Task: estimate the r2SCAN meta-GGA result for SnSi4C5 [I-4m2].
Answer: computed minimum direct energy gap 1.569 eV

Q: What does SevenNet-0+D3(BJ) (machine-learned potential) give for Bi2OS2 [C2/m]?
A: The ΔE_f is -0.75 eV/atom.

Q: What does GLLB-SC give for orthorhombic PbSnTe₂ [No. 59]?
A: The computed VBM–CBM gap is 0.72 eV.

Task: estimate the GGA-PBEsol result for monoclinic BrCl₃KNa₂Tl [No. 6].
Answer: cell volume per atom 27.4 A^3/atom

Task: estimate the HSE06 hybrid DFT result for tetragonal BeK₂O₂ [No. 139].
Answer: ΔE_f -1.80 eV/atom

Task: estimate the r2SCAN meta-GGA result for monoclinic NbS₄Sc [No. 13].
Answer: D_calc 3.459 g/cm3, mean nearest-neighbour distance 2.438 Å, cell length a 5.718 Å, unit cell dimension b 7.155 Å, c-axis lattice parameter 6.246 Å and lattice angle β of the conventional cell 91.33 degrees

Q: What does r2SCAN-L give for tetragonal In₂Rh [No. 140] (remark: doubtful)?
A: The mean density of states in a window of roughly ±0.2 eV centred on E_F is 0.544 states/eV per atom.

Task: estimate the HSE06 hybrid DFT result for monoclinic CaO₄Sr [No. 5] ((001) biaxial strain, ε = -3%).
Answer: computed VBM–CBM gap 5.07 eV

Task: estimate the rVV10 result for tetragonal AgH₄MoNO₄ [No. 82].
Answer: frequency of the lowest Γ-point optical mode (negative values denote imaginary frequencies) -122.6 1/cm

Task: estimate the DFT-LDA result for triclinic MgSSeZn [No. 1] ((001) biaxial strain, ε = -1.2%).
Answer: energy relative to the unstrained structure 1.682 meV atom⁻¹ and avg. in-plane stress (+ = tension) -1.026 GPa

Task: estimate the r2SCAN meta-GGA result for hexagonal BaNiO₃ [No. 186] (+1.5% [112̄0] uniaxial strain) (remark: doubtful; without LO-TO splitting).
Answer: highest-frequency Γ mode without LO–TO splitting 646 1/cm

Task: estimate the HSE06 hybrid DFT result for cubic Co₂GaHf [No. 225] (-3% [111] uniaxial strain).
Answer: mean density of states in a window of roughly ±0.2 eV centred on E_F 0.500 states/eV per atom, spin polarization near the Fermi level -44.12 % and maximum local spin moment 1.710 Bohr magnetons

Task: estimate the HISS+SOC result for chalcopyrite ZnGeP2 [I-42d].
Answer: computed VBM–CBM gap 2.17 eV
In the lab, ZnGeP2 (I-42d) shows a band gap of 2.2 eV (chalcopyrite, 298 K).

Q: What does mBJ give for tetragonal AlAuSe₂ [No. 84] (keeping the AgAlSe₂ lattice)?
A: The computed minimum direct energy gap is 3.699 eV.

Task: estimate the optPBE-vdW result for CaSb2O6 [C2/m].
Answer: ΔE_f -1.95 eV/atom

Task: estimate the DFT-LDA result for tetragonal MgSc₂Ti [No. 123].
Answer: computed VBM–CBM gap 0.00 eV